First-principles data

Rh₃Ca₂ (Immm, no. 71)
functional: r2SCAN
density ρ: 6.351 g/cm³
avg. NN distance r_NN: 2.703 angstrom
a-axis lattice constant: 4.452 angstrom
unit-cell parameter b: 5.090 angstrom
c: 8.973 angstrom
average first-shell bond length around the Rh site: 2.823 angstrom

Nb3Mo3RuRh (Pmm2)
functional: r2SCAN
density ρ: 9.945 g/cm³
avg. NN distance r_NN: 2.591 angstrom
a-axis lattice constant: 5.040 angstrom
unit-cell parameter b: 5.058 angstrom
c: 5.047 angstrom
average distance from the Rh site to its 12 nearest neighbors: 2.824 angstrom